| compound | case | functional | remark | binding energy (positive if bound) relative to interstitial H 5.0 Å into the Al0.25Ga0.75N (Fermi level at the CBM of GaN) [eV] |
|---|---|---|---|---|
| V_N–H complex near the pseudomorphic Al₀.₂₅Ga₀.₇₅N/GaN(0001) interface | 1.6 Å into the Al0.25Ga0.75N from interface 2, the N face, (000-1), of GaN against Al0.25Ga0.75N | DFT (r2SCAN) | one site in one model; not checked against measurements | 1.96 |